{"formula": "La2Y3Mg2", "sg": "Cmmm", "xc": "r2SCAN meta-GGA", "lanthanum 5d occupation number per atom": 2.6, "occupied La 5d band center relative to the Fermi level [eV]": -1.04, "lanthanum 4f occupation number per atom": 0.1, "occupied La 4f band center relative to the Fermi level [eV]": -0.69, "yttrium 4d occupation number per atom": 2.2, "occupied Y 4d band center relative to the Fermi level [eV]": -0.94}
{"formula": "Cs2AgAlAs2", "sg": "Ibam", "xc": "r²SCAN+rVV10", "electric field gradient Vzz at Al [×10²¹ V/m²]": 0.53, "Al quadrupolar asymmetry parameter ηQ": 0.60, "absolute value of the nuclear quadrupole coupling constant of aluminum [MHz]": 1.87, "Al NQR frequency ν_NQR (highest line) [MHz]": 0.528, "electric field gradient Vzz at As [×10²¹ V/m²]": -2.50, "As quadrupolar asymmetry parameter ηQ": 0.27}
{"formula": "YSn3Se6", "sg": "P2_1/m", "xc": "r²SCAN+rVV10", "PDOS(EF) of yttrium 4d orbitals per eV per atom of Y": 0.13, "PDOS(EF) of tin 5s orbitals per eV per atom of Sn": 0.23, "PDOS(EF) of tin 5p orbitals per eV per atom of Sn": 0.077, "PDOS(EF) of selenium 4p orbitals per eV per atom of Se": 0.26}
{"formula": "C11H12N4O8Zn2", "sg": "P-1", "xc": "r²SCAN+rVV10", "elastic stiffness constant C45 [GPa]": 2.6, "elastic stiffness constant C46 [GPa]": -2.0, "elastic stiffness constant C56 [GPa]": -0.7}